crystal & symmetry & case & functional & remark & result \\
\hline
Mo(N3)3 & Pm-3m, cubic & (3 1 0) surface & r²SCAN & may be polar & γ_surf 0.09 J/m² \\
LaAl2PBr6 & P2/c, monoclinic & - & r2SCAN+rVV10 & - & magnetic moment per atom 0.00 μB per atom \\
Zr6Nb3C2N7 & P-6m2, hexagonal & (10-11) surface & r²SCAN & - & γ_surf 2.26 J/m² \\
In2SiO3 & Pnma, orthorhombic & - & r²SCAN & - & mean atomic volume 19.9 Å³ per atom \\